Task: estimate the HSE06+D3(BJ) result for Hf3Ti2Se9Te [P3m1] (-4.5% uniaxial strain along [11-20], other dimensions held) (remark: doubtful: the average over energy may be far from the value at the Fermi level itself, and can even change the other way).
Answer: average DOS within approximately ±0.4 eV of the Fermi level 0.137 states/eV per atom

Task: estimate the mBEEF result for tetragonal Y2PtAuGa4Al8 [I4/mmm] (remark: doubtful).
Answer: average DOS within approximately ±0.4 eV of the Fermi level 0.198 states/eV per atom

Task: estimate the r²SCAN+D3(BJ) result for orthorhombic HfCuGa2 [Cmcm].
Answer: mean atomic volume 15.4 Å^3/atom

Q: What does DFT-HSE06 give for tetragonal Zr5Ru4In [P4/mmm] (uniaxial [100] strain of +2.4%) (remark: doubtful)?
A: The average DOS within approximately ±0.2 eV of the Fermi level is 0.200 states/eV per atom.

Task: estimate the DFT-PBEsol result for Hf4CN [I41md].
Answer: formation energy -1.02 eV atom⁻¹

Q: What does r²SCANh give for Hg4ZnSeTe4 [I-4m2]?
A: The calculated smallest direct gap is 0.272 eV.

Task: estimate the DFT (LDA) result for Hf5Al3 [I4/mcm].
Answer: average DOS within approximately ±0.4 eV of the Fermi level 1.022 states/eV per atom

Q: What does DFT-r2SCAN give for monoclinic InAl3STe5 [Cm] (at p = 4.5 GPa) (remark: doubtful)?
A: The electron effective mass is 0.25 m_0.

Q: What does OFR2 give for tetragonal InYTe2 [P4/mmm] (remark: doubtful: it includes the strain energy of another functional's geometry)?
A: The formation energy is -0.87 eV atom⁻¹.

Task: estimate the DFT-HSE06 result for orthorhombic Cu3MnSe2S2 [Cmm2].
Answer: mean atomic volume 21.9 Å^3/atom

Task: estimate the r²SCAN+D3(BJ) result for triclinic C16H24B2P2 [P-1] (at p = 0.5 GPa).
Answer: calculated smallest direct gap 4.244 eV

Task: estimate the DFT-HSE06 result for BeMgGe2P4 [I-4] (on the lattice of BeCdGe2P4).
Answer: calculated energy band gap 1.98 eV

Q: What does r²SCAN+D3(BJ) give for monoclinic C5H5FBrN [P21/m] (at p = 6 GPa)?
A: The electron effective mass is 1.22 m_0.

Q: What does DFT-PBEsol give for triclinic Mg2Sb2O7 [P-1]?
A: The mean atomic volume is 12.3 Å^3/atom.

Task: estimate the BLYP result for monoclinic Au8AgIn2 [C2/m].
Answer: average DOS within approximately ±0.4 eV of the Fermi level 0.291 states/eV per atom

Task: estimate the DFT-r2SCAN result for cubic NbCo4Pt [F-43m] (remark: doubtful).
Answer: Voigt–Reuss–Hill shear modulus 81.88 GPa, aggregate Young's modulus Y (VRH) 218.9 GPa, elastic modulus C11 327.4 GPa, elastic modulus C12 171.7 GPa, elastic modulus C44 84.69 GPa and orbital magnetic moment of the most magnetic element 0.044 Bohr magnetons